DFT results

[r2SCAN+rVV10//rev-vdW-DF2] CH4 adsorbed on C-precovered Mo(321) with 5.4 C atoms per nm², 1.11 nm² cell (remark: the same calculation in rev-vdW-DF2 missed its lab check on clean surfaces; the surface itself rearranges; the layer rearranges into a lower form than its reference; the layer has a lower arrangement that the search missed; it binds differently on the clean surface): E_ads − E_ads(clean surface), positive if weaker = -0.21 eV